Al_6/RuAl(110) (clean surface), lowest flat-lying form by PBEsol => smallest Al-Al separation within the cluster 2.57 Å, min. distance to a surface ruthenium atom 2.37 Å, q_B(cluster) 5.08 e, sum of the Hirshfeld spin moments of the cluster atoms 0.0 μB, cluster–support adhesion energy, E_adh (gas-phase cluster fixed in the adsorbed geometry as reference, positive for binding) 17.69 eV